DFT results

c-BN, C-S pair (CN–SN), charge +1, spin 1/2, about Cs symmetry, nucleus: B with 3 N at 1.56 to 1.59 Å and 1 C at 1.57 Å, 1.57 Å from the atom with the most spin, mean of 2 alike by HSE06 -> boron-11 quadrupole coupling constant (QCC) -1.29 MHz, asymmetry of the EFG tensor 0.34, site spin magnetisation (Voronoi-cell integration) -0.003 electrons, PAW-sphere s spin population of the atom -0.003 electrons, local p-channel spin population (PAW-sphere projection) -0.008 electrons
GaN, B-Mn pair (BGa–MnGa), charge -1, spin 5/2, about C1 symmetry, nucleus: B with 4 N at 1.58 to 1.70 Å, part of the defect, 3.13 Å from the atom with the most spin by HSE06 -> boron-11 quadrupole coupling constant (QCC) -0.70 MHz, asymmetry of the EFG tensor 0.40, site spin magnetisation (Voronoi-cell integration) 0.009 electrons, PAW-sphere s spin population of the atom 0.002 electrons, local p-channel spin population (PAW-sphere projection) 0.003 electrons
MgO, B-Ti pair (BMg–TiMg), charge +1, spin 1, about C1 symmetry, nucleus: B with 3 O at 1.39 to 1.40 Å and 3 Mg at 2.40 to 2.46 Å, part of the defect, 3.13 Å from the atom with the most spin by r²SCAN on HSE06 geometries -> boron-11 quadrupole coupling constant (QCC) 3.42 MHz, site spin magnetisation (Voronoi-cell integration) 0.018 electrons
β-SiC, B-B pair (BSi–BSi), 3C polytype, charge -1, spin 1/2, about Cs symmetry, nucleus: B with 3 C at 1.65 to 1.66 Å, part of the defect, 2.48 Å from the atom with the most spin by HSE06 -> boron-11 quadrupole coupling constant (QCC) 3.82 MHz, asymmetry of the EFG tensor 0.03, site spin magnetisation (Voronoi-cell integration) 0.054 electrons, local p-channel spin population (PAW-sphere projection) 0.015 electrons